Computed values

Rh3Pt5Zn4 [P4/mmm] | r²SCAN | crystal density 15.12 g cm⁻³ | formation energy with respect to competing phases 23 meV/atom | cohesive energy 4.63 eV atom⁻¹ | density of states at the Fermi energy 0.57 per eV per atom
Th2ReTe [R-3m] | r²SCAN+rVV10 | crystal density 11.12 g cm⁻³ | cohesive energy 6.31 eV atom⁻¹ | density of states at the Fermi energy 0.597 per eV per atom
WGaSi [#129] | r²SCAN | crystal density 10.86 g cm⁻³ | formation energy with respect to competing phases 132 meV/atom | cohesive energy 5.22 eV atom⁻¹ | density of states at the Fermi energy 0.58 per eV per atom
Mn2NbGa [Fm-3m] | r²SCAN+rVV10 | crystal density 7.65 g cm⁻³ | formation energy with respect to competing phases 52 meV/atom | cohesive energy 4.39 eV atom⁻¹ | density of states at the Fermi energy 0.61 per eV per atom
Pt2CoGa [#139] | r²SCAN | crystal density 15.44 g cm⁻³ | formation energy with respect to competing phases 2 meV/atom | cohesive energy 5.18 eV atom⁻¹ | density of states at the Fermi energy 0.25 per eV per atom
Zr2GeN4 [#19] | r²SCAN | crystal density 5.77 g cm⁻³ | cohesive energy 6.13 eV atom⁻¹
Mg17Ni8Ga9O17 [#123] | r²SCAN | crystal density 5.62 g cm⁻³ | formation energy with respect to competing phases 61 meV/atom | cohesive energy 4.81 eV atom⁻¹ | density of states at the Fermi energy 0.13 per eV per atom
In33As28S7 [#146] | r²SCAN+rVV10 | crystal density 5.30 g cm⁻³ | formation energy with respect to competing phases 21 meV/atom | cohesive energy 3.27 eV atom⁻¹ | density of states at the Fermi energy 0.08 per eV per atom